Calculated properties

When the reaction Si-H* + Zr(NEtMe)4 → Si-NEtMe* + ZrH(NEtMe)3 (ligand's swap with surface hydrogen) on Si(100)-(2×1):H (one H per dimer atom) (cell area 1.18 nm²) is calculated with rev-vdW-DF2//r2SCAN+rVV10 (remark: not checked against measurements; crowded by its periodic images; the saddle covers only part of the step), the transition-state energy above the adsorbed reactants is 0.86 eV, the E_TS relative to the separated reactants is -0.02 eV and the backward activation energy from the adsorbed product complex is 0.51 eV.